Calculated properties

At the DFT (PBEsol) level, TiP in P63/mmc shows an electrical resistivity of a square nanowire 8 nm wide at room temperature of 42.7 micro-ohm cm and a weight resistivity due to phonon scattering (T = 300 K) of 99.0 μΩ cm g/cm³. At the DFT (PBEsol) level, LaRuGe3 in I4mm shows an electrical resistivity of a square nanowire 8 nm wide at room temperature of 30.2 micro-ohm cm. According to DFT (PBEsol), rhombohedral Ca₂Cu₂I in R3̄m has an electrical resistivity of a square nanowire 8 nm wide at room temperature of 26.9 micro-ohm cm. According to DFT (PBEsol), LaInBi2 in Cmcm has an electrical resistivity of a square nanowire 8 nm wide at room temperature of 50.0 micro-ohm cm. According to DFT (PBEsol), hexagonal HfPdGe in P6̄2m has an electrical resistivity of a square nanowire 8 nm wide at room temperature of 152.2 micro-ohm cm. At the DFT (PBEsol) level, cubic NiAlSi in F4̄3m shows an electrical resistivity of a square nanowire 8 nm wide at room temperature of 14.8 micro-ohm cm and a weight resistivity due to phonon scattering (T = 300 K) of 30.0 μΩ cm g/cm³. At the DFT (PBEsol) level, Pd2Si in P-62m shows an electrical resistivity of a square nanowire 8 nm wide at room temperature of 33.2 micro-ohm cm. At the DFT (PBEsol) level, Ca2Pd3Ga in R-3m shows an electrical resistivity of a square nanowire 8 nm wide at room temperature of 19.6 micro-ohm cm. At the DFT (PBEsol) level, PdAg2Cd in I4/mmm shows an electrical resistivity of a square nanowire 8 nm wide at room temperature of 13.7 micro-ohm cm. At the DFT (PBEsol) level, orthorhombic Ca₃Al₂Ge₂ in Immm shows an electrical resistivity of a square nanowire 8 nm wide at room temperature of 44.4 micro-ohm cm. At the DFT (PBEsol) level, hexagonal Hf₃Zr₃PdBi₂ in P6̄2m shows an electrical resistivity of a square nanowire 8 nm wide at room temperature of 23.9 micro-ohm cm. According to DFT (PBEsol), tetragonal YbRh₂Si₂ in I4/mmm has an electrical resistivity of a square nanowire 8 nm wide at room temperature of 16.3 micro-ohm cm. At the DFT (PBEsol) level, tetragonal BaCaAs in I4/mmm shows an electrical resistivity of a square nanowire 8 nm wide at room temperature of 80.0 micro-ohm cm. At the DFT (PBEsol) level, tetragonal CaN₂ in I4/mmm shows an electrical resistivity of a square nanowire 8 nm wide at room temperature of 14.2 micro-ohm cm. According to DFT (PBEsol), tetragonal ZrZnGa₂ in P4/mmm has an electrical resistivity of a square nanowire 8 nm wide at room temperature of 22.7 micro-ohm cm. At the DFT (PBEsol) level, orthorhombic BaAuGe in Imm2 shows an electrical resistivity of a square nanowire 8 nm wide at room temperature of 67.1 micro-ohm cm. According to DFT (PBEsol), RhCuGaAl in Cmme has an electrical resistivity of a square nanowire 8 nm wide at room temperature of 52.6 micro-ohm cm. At the DFT (PBEsol) level, ZrBeSi in P63/mmc shows an electrical resistivity of a square nanowire 8 nm wide at room temperature of 55.4 micro-ohm cm. According to DFT (PBEsol), cubic ThPaAl₄ in F4̄3m has an electrical resistivity of a square nanowire 8 nm wide at room temperature of 58.3 micro-ohm cm. According to DFT (PBEsol), hexagonal BaAu₂H₂ in P6̄m2 has an electrical resistivity of a square nanowire 8 nm wide at room temperature of 49.3 micro-ohm cm. According to DFT (PBEsol), tetragonal Na₄AlGe in P4/nmm has an electrical resistivity of a square nanowire 8 nm wide at room temperature of 31.3 micro-ohm cm. At the DFT (PBEsol) level, orthorhombic V₂C in Pnnm shows an electrical resistivity of a square nanowire 8 nm wide at room temperature of 46.9 micro-ohm cm. According to DFT (PBEsol), orthorhombic Ca₂NiRhN₂ in Pmmm has an electrical resistivity of a square nanowire 8 nm wide at room temperature of 6.7 micro-ohm cm. At the DFT (PBEsol) level, B2 ZrRu in Pm3̄m shows an electrical resistivity of a square nanowire 8 nm wide at room temperature of 28.8 micro-ohm cm. At the DFT (PBEsol) level, trigonal PtCuInSn in P3m1 shows an electrical resistivity of a square nanowire 8 nm wide at room temperature of 17.6 micro-ohm cm. At the DFT (PBEsol) level, Sc2CO in P4/mmm shows an electrical resistivity of a square nanowire 8 nm wide at room temperature of 35.3 micro-ohm cm. At the DFT (PBEsol) level, cubic MgRh₂Al in Fm3̄m shows an electrical resistivity of a square nanowire 8 nm wide at room temperature of 15.8 micro-ohm cm. According to DFT (PBEsol), MgPt2Zn in I4/mmm has an electrical resistivity of a square nanowire 8 nm wide at room temperature of 10.8 micro-ohm cm.